scalar-relativistic r2SCAN run on isolated neutral Ca–Pb diatomic system, most stable electronic state found finished: E_HOMO at R = 0.7 Å = -3.76 eV, E_HOMO at R = 0.8 Å = -2.78 eV, E_HOMO at R = 0.9 Å = -3.49 eV, E_HOMO at R = 1 Å = -3.48 eV, E_HOMO at R = 1.1 Å = -4.20 eV, E_HOMO at R = 1.2 Å = -4.00 eV
scalar-relativistic r2SCAN run on isolated neutral Li–B diatomic system, most stable electronic state found finished: E_HOMO at R = 0.05 Å = -9.33 eV, E_HOMO at R = 0.07 Å = -10.63 eV, E_HOMO at R = 0.1 Å = -11.00 eV, E_HOMO at R = 0.125 Å = -10.56 eV, E_HOMO at R = 0.15 Å = -10.15 eV, E_HOMO at R = 0.2 Å = -9.59 eV
scalar-relativistic r2SCAN run on isolated neutral Se–Tl diatomic system, most stable electronic state found finished: E_HOMO at R = 0.35 Å = -4.39 eV, E_HOMO at R = 0.4 Å = -4.16 eV, E_HOMO at R = 0.45 Å = -2.93 eV, E_HOMO at R = 0.5 Å = -3.05 eV, E_HOMO at R = 0.6 Å = -3.27 eV, E_HOMO at R = 0.7 Å = -2.73 eV
scalar-relativistic r2SCAN run on an isolated pair of neutral V and Tc atoms, lowest electronic state found finished: E_HOMO at R = 1.2 Å = -3.74 eV, E_HOMO at R = 1.3 Å = -3.84 eV, E_HOMO at R = 1.4 Å = -3.99 eV, E_HOMO at R = 1.5 Å = -4.15 eV, E_HOMO at R = 1.6 Å = -4.30 eV
scalar-relativistic r2SCAN run on isolated neutral Ga–Pd diatomic system, most stable electronic state found finished: E_HOMO at R = 0.7 Å = -3.80 eV, E_HOMO at R = 0.8 Å = -4.35 eV, E_HOMO at R = 0.9 Å = -5.00 eV, E_HOMO at R = 1 Å = -4.90 eV, E_HOMO at R = 1.1 Å = -3.65 eV, E_HOMO at R = 1.2 Å = -3.79 eV
scalar-relativistic r2SCAN run on isolated neutral V–Ge diatomic system, most stable electronic state found finished: E_HOMO at R = 2 Å = -4.47 eV, E_HOMO at R = 2.2 Å = -4.41 eV
scalar-relativistic r2SCAN run on isolated neutral Sr–Nb diatomic system, most stable electronic state found finished: E_HOMO at R = 1.3 Å = -3.55 eV, E_HOMO at R = 1.4 Å = -2.90 eV, E_HOMO at R = 1.5 Å = -2.88 eV, E_HOMO at R = 1.6 Å = -2.72 eV, E_HOMO at R = 1.8 Å = -2.59 eV, E_HOMO at R = 2 Å = -3.37 eV
scalar-relativistic r2SCAN run on isolated neutral Pd–Ir diatomic system, most stable electronic state found finished: E_HOMO at R = 0.9 Å = -5.13 eV, E_HOMO at R = 1 Å = -5.33 eV, E_HOMO at R = 1.1 Å = -5.24 eV, E_HOMO at R = 1.2 Å = -4.85 eV, E_HOMO at R = 1.3 Å = -4.20 eV, E_HOMO at R = 1.4 Å = -4.30 eV
scalar-relativistic r2SCAN run on isolated neutral Si–Ta diatomic system, most stable electronic state found finished: E_HOMO at R = 0.6 Å = -4.05 eV, E_HOMO at R = 0.7 Å = -4.10 eV, E_HOMO at R = 0.8 Å = -4.39 eV, E_HOMO at R = 0.9 Å = -4.29 eV, E_HOMO at R = 1 Å = -4.23 eV, E_HOMO at R = 1.1 Å = -4.35 eV
scalar-relativistic r2SCAN run on isolated neutral Rb–Pt diatomic system, most stable electronic state found finished: E_HOMO at R = 0.8 Å = -2.37 eV, E_HOMO at R = 0.9 Å = -2.62 eV, E_HOMO at R = 1 Å = -2.83 eV, E_HOMO at R = 1.1 Å = -3.00 eV, E_HOMO at R = 1.2 Å = -3.12 eV, E_HOMO at R = 1.3 Å = -3.20 eV
scalar-relativistic r2SCAN run on isolated neutral B–Nb diatomic system, most stable electronic state found finished: E_HOMO at R = 1.5 Å = -3.85 eV, E_HOMO at R = 1.6 Å = -3.87 eV
scalar-relativistic r2SCAN run on isolated neutral Cu–Mo diatomic system, most stable electronic state found finished: E_HOMO at R = 0.3 Å = -4.32 eV, E_HOMO at R = 0.35 Å = -3.88 eV, E_HOMO at R = 0.4 Å = -4.02 eV, E_HOMO at R = 0.45 Å = -4.17 eV, E_HOMO at R = 0.5 Å = -4.22 eV, E_HOMO at R = 0.6 Å = -4.51 eV
scalar-relativistic r2SCAN run on isolated neutral Cr–Ir diatomic system, most stable electronic state found finished: E_HOMO at R = 1.3 Å = -3.61 eV, E_HOMO at R = 1.4 Å = -3.73 eV, E_HOMO at R = 1.5 Å = -3.85 eV, E_HOMO at R = 1.6 Å = -3.97 eV, E_HOMO at R = 1.8 Å = -4.13 eV, E_HOMO at R = 2 Å = -4.18 eV
scalar-relativistic r2SCAN run on isolated neutral Lu–Ir diatomic system, most stable electronic state found finished: E_HOMO at R = 0.45 Å = -3.27 eV, E_HOMO at R = 0.5 Å = -2.99 eV, E_HOMO at R = 0.6 Å = -2.45 eV, E_HOMO at R = 0.7 Å = -2.47 eV, E_HOMO at R = 0.8 Å = -2.53 eV, E_HOMO at R = 0.9 Å = -2.98 eV
scalar-relativistic r2SCAN run on isolated neutral Co–Sn diatomic system, most stable electronic state found finished: E_HOMO at R = 0.3 Å = -4.20 eV, E_HOMO at R = 0.35 Å = -4.19 eV, E_HOMO at R = 0.4 Å = -5.82 eV, E_HOMO at R = 0.45 Å = -5.82 eV, E_HOMO at R = 0.5 Å = -5.26 eV, E_HOMO at R = 0.6 Å = -4.67 eV
scalar-relativistic r2SCAN run on isolated neutral Ne–K diatomic system, most stable electronic state found finished: E_HOMO at R = 1.5 Å = -2.42 eV, E_HOMO at R = 1.6 Å = -2.42 eV, E_HOMO at R = 1.8 Å = -2.42 eV, E_HOMO at R = 2 Å = -2.43 eV, E_HOMO at R = 2.2 Å = -2.44 eV, E_HOMO at R = 2.4 Å = -2.45 eV